[PET-OMat-S (machine-learned potential)] Ta5Al2C3 [R-3m] (remark: without LO-TO splitting): highest-frequency Γ mode without LO–TO splitting = 650 cm⁻¹
[PET-MAD-S 1.6 (machine-learned potential)] PdSiTe [Pca2_1] (remark: without LO-TO splitting): highest-frequency Γ mode without LO–TO splitting = 325 cm⁻¹
[DFT-PBEsol] BaCa2Sn4 [Immm] (remark: without LO-TO splitting): highest-frequency Γ mode without LO–TO splitting = 178 cm⁻¹
[SevenNet-0 (machine-learned potential)] SnSi7 [P-4m2], same cell size and shape as GeSi7 (remark: without LO-TO splitting): highest-frequency Γ mode without LO–TO splitting = 451 cm⁻¹
[SevenNet-0 (machine-learned potential)] Ca2CoAlO6 [C2/m] (remark: without LO-TO splitting): highest-frequency Γ mode without LO–TO splitting = 595 cm⁻¹
[DFT-PBEsol] Au9Zn2Cu [Cmmm] (remark: without LO-TO splitting): highest-frequency Γ mode without LO–TO splitting = 188 cm⁻¹
[MACE-MPA-0 (machine-learned potential)] Sc5Ga2C3 [R-3m] (remark: without LO-TO splitting): highest-frequency Γ mode without LO–TO splitting = 546 cm⁻¹
[MACE-MPA-0 (machine-learned potential)] Y2VNiO6 [R-3] (remark: without LO-TO splitting): highest-frequency Γ mode without LO–TO splitting = 697 cm⁻¹
[DFT-PBEsol] VAu2 [Immm] (remark: not the ground state; without LO-TO splitting): highest-frequency Γ mode without LO–TO splitting = 203 cm⁻¹
[MACE-MPA-0+D3(BJ) (machine-learned potential)] CaSc2HfO6 [P4/mmm] (remark: without LO-TO splitting): highest-frequency Γ mode without LO–TO splitting = 834 cm⁻¹
[rev-vdW-DF2] Pb5Sn3 [P4/mmm] (remark: without LO-TO splitting): highest-frequency Γ mode without LO–TO splitting = 84 cm⁻¹
[MACE-MPA-0 (machine-learned potential)] Ca2IrZnO6 [R3] (remark: without LO-TO splitting): highest-frequency Γ mode without LO–TO splitting = 651 cm⁻¹
[PET-MAD-S 1.6 (machine-learned potential)] ScTiRuIn [P4mm] (remark: without LO-TO splitting): highest-frequency Γ mode without LO–TO splitting = 291 cm⁻¹
[BEEF-vdW] NaHTe [P2_1/m] (remark: without LO-TO splitting): highest-frequency Γ mode without LO–TO splitting = 1987 cm⁻¹
[SevenNet-0 (machine-learned potential)] Sc3MoCo4 [P4/mmm] (remark: without LO-TO splitting): highest-frequency Γ mode without LO–TO splitting = 242 cm⁻¹
[MACE-MPA-0 (machine-learned potential)] AuIn4 [I4_1/a] (remark: without LO-TO splitting): highest-frequency Γ mode without LO–TO splitting = 120 cm⁻¹
[PBEsol+D3(BJ)] AuGaSe2 [P-4m2] (remark: without LO-TO splitting): highest-frequency Γ mode without LO–TO splitting = 254 cm⁻¹
[rVV10] MnIrCoAl [P4/nmm] (remark: without LO-TO splitting): highest-frequency Γ mode without LO–TO splitting = 343 cm⁻¹
[PET-OMat-S (machine-learned potential)] Zr6HgZn [Pm-3] (remark: without LO-TO splitting): highest-frequency Γ mode without LO–TO splitting = 236 cm⁻¹
[MACE-MPA-0 (machine-learned potential)] HfZrTiO6 [P3m1] (remark: without LO-TO splitting): highest-frequency Γ mode without LO–TO splitting = 632 cm⁻¹
[DFT-PBEsol] SrNa2S2 [P-3m1] (remark: without LO-TO splitting): highest-frequency Γ mode without LO–TO splitting = 229 cm⁻¹
[DFT (LDA)] P2Te3 [C2/m] (remark: without LO-TO splitting): highest-frequency Γ mode without LO–TO splitting = 303 cm⁻¹
[PET-OMat-S (machine-learned potential)] CaEuMg4Cu4 [P-1] (remark: without LO-TO splitting): highest-frequency Γ mode without LO–TO splitting = 242 cm⁻¹
[DFT (r2SCAN)] CeIrAl4Sn2 [P4/mmm] (remark: without LO-TO splitting): highest-frequency Γ mode without LO–TO splitting = 379 cm⁻¹